Calculated properties

Formula; Space group; Method; Result
Na2LiAgTe2; Ibam, no. 72; r2SCAN+rVV10; "density 4.26 g/cm³; energy of cohesion 2.84 eV per atom"
lithium hydrosulfide; Ama2, no. 40; vdW-DF3-opt2; magnetic moment per atom 0.0 μ_B/atom
AgGaAl6; P-6m2; DFT (r2SCAN); E_f 0.0 eV per atom
tellurium dichloride; Pnn2, no. 34; hybrid DFT (HSE06); computed bandgap 1.4 eV
RbPb2Ta3O10; Amm2, no. 38; DFT (r2SCAN); "density 8.34 g/cm³; energy above the convex hull of competing phases 24 meV/atom; energy of cohesion 6.27 eV per atom"
NaIO2F2; Cmcm, no. 63; DFT (r2SCAN); magnetic moment per atom 0.0 μ_B/atom
beta-LiPb; -; anisotropic Eliashberg theory in PBEsol; Tc (aniso. Eliashberg) 2.6 K
AsSeI; P21/c, no. 14; r2SCAN+rVV10; "lowest zone-center optical phonon frequency 25 cm-1; ω_max(Γ) with LO–TO splitting 268 cm-1; mean infrared-active phonon frequency 84 cm-1"
Y2AsO4(N3); P-1, no. 2; r2SCAN+rVV10; volume 14 Å^3/atom
CsF5; Imm2, no. 44; an independent-particle absorption spectrum (r2SCAN, shifted to HSE06's gap); "birefringence at a wavelength of 589 nm 0.667; RI at 589 nm 1.81; computed absorption onset relative to the band gap 0.06 eV"
ScRh2Sn; Fm-3m, no. 225; DFT (PBE); "density 9.14 g/cm³; energy above the convex hull of competing phases -129 meV/atom; energy of cohesion 5.54 eV per atom; electronic DOS g(EF) 1.19 per eV per atom"
K3SbO3; P213; hybrid DFT (HSE06); computed bandgap 4.4 eV